With DFT-PBEsol, we obtain for Mg3Hg2Se5 (space group I-4m2) an electron band mass of 0.09 m_0.